Q: What does HSE06 give for C9H14BrCl3 [P-1]?
A: The theoretical least direct gap is 5.53 eV and the theoretical band gap with spin-orbit coupling is 5.45 eV.

Task: estimate the r2SCAN result for Y3Zr4 [P63/m].
Answer: elastic constant (C11) 97.3 GPa, elastic constant (C12) 49.4 GPa, elastic constant (C13) 43.7 GPa, elastic constant (C33) 112 GPa and elastic constant (C44) 29.7 GPa

Task: estimate the r2SCAN result for tetragonal La4Ge2Te [I-42d].
Answer: net magnetic moment 0.23 μB per atom

Q: What does r2SCAN give for Ba4SrAg5 [P4/mmm]?
A: The volume is 33.1 Å³ per atom.

Q: What does r2SCAN+U shifted to the HSE06 gap give for orthorhombic Li2FeSiO4 (lithium iron silicate) [Pmn2_1]?
A: The refractive index at 589 nm (along a) is 1.72, the refractive index at 589 nm (along b) is 1.72 and the refractive index at 589 nm (along c) is 1.73.

Q: What does r2SCAN give for tetragonal ScZr2Al [I4/mmm]?
A: The mean Bader charge (Sc) is 1.09 e, the mean Bader charge (Zr) is 0.17 e and the mean Bader charge (Al) is -1.43 e.

Q: What does r2SCAN give for tetragonal Ni2PtCu5 [I4/mmm]?
A: The resistivity times mean free path along worst axis is 15.0 ×10⁻¹⁶ Ω m² and the spin polarisation of current is 27 %.

Task: estimate the r2SCAN result for hexagonal BaZnSn [P-6m2].
Answer: plasma frequency 1.54 eV, rms Fermi velocity 3.05 ×10⁵ m/s, resistivity times mean free path 84.5 ×10⁻¹⁶ Ω m², lowest plasma frequency 0.85 eV, highest plasma frequency 1.79 eV and resistivity times mean free path along best axis 69.2 ×10⁻¹⁶ Ω m²